- subsurface interstitial O under the stepped Ru(10-15) surface, the most weakly bound atom of an adsorbed layer of 14.8 O atoms/nm² (15 per cell), with the others left on the surface, most stable site 2.15 to 4.3 Å deep: rev-vdW-DF2 height of O above the clean surface's top atoms -4.51 Å, distance from O to the nearest Ru 1.88 Å, distance from O to the nearest other O of the layer 4.97 Å, Bader charge of O -0.92 e
- atomic O on the Si-terminated ZrSi2(021) surface, axes c < a < b, the most weakly bound atom of an adsorbed layer of 9.8 O atoms/nm² (6 per cell), with the others left on the surface, most stable site: rev-vdW-DF2 height of O above the clean surface's top atoms 0.84 Å, distance from O to the nearest Si 1.74 Å, distance from O to the nearest other O of the layer 2.61 Å, Bader charge of O -1.55 e